## tetragonal Ag₂MgGeSe₄ (space group I4̄, No. 82)
r2SCAN+rVV10 results
Ag-projected ⟨ωph⟩: 72 cm-1
Mg-projected ⟨ωph⟩: 248 cm-1
Ge-projected ⟨ωph⟩: 198 cm-1
Se-projected ⟨ωph⟩: 146 cm-1

## monoclinic RbK₂TlI₄ (space group P2/m, No. 10)
r2SCAN+rVV10 results
Rb-projected ⟨ωph⟩: 74 cm-1
K-projected ⟨ωph⟩: 104 cm-1
Tl-projected ⟨ωph⟩: 39 cm-1
I-projected ⟨ωph⟩: 56 cm-1

## rhombohedral ZnGa₄As₄S (space group R3m, No. 160)
DFT-r2SCAN results
Zn-projected ⟨ωph⟩: 135 cm-1
Ga-projected ⟨ωph⟩: 181 cm-1
As-projected ⟨ωph⟩: 188 cm-1
S-projected ⟨ωph⟩: 247 cm-1

## orthorhombic Mn₃Sn₂ (space group Pnma, No. 62)
DFT-r2SCAN results
Mn-projected ⟨ωph⟩: 171 cm-1
Sn-projected ⟨ωph⟩: 114 cm-1